Calculated properties

formula, case, method, remark, surface stress along the cell's 5.27 Å edge (positive if tensile) [N/m], surface stress perpendicular to the cell's 5.27 Å edge (positive if tensile) [N/m], magnitude of the shear surface stress along the cell's 5.27 Å edge [N/m]
"substrate-free ZrO2 film with a thickness of 8 cation layers, cut parallel to the (011) plane of the polar Pca21 crystal", "P along [001], double-sided H2O adsorption (4 per face) with 1 H⁺ removed at P+ and re-adsorbed at P−, all per 38 Å² cell", r²SCAN+rVV10, not checked against measurements, -1.23, 0.65, 0.11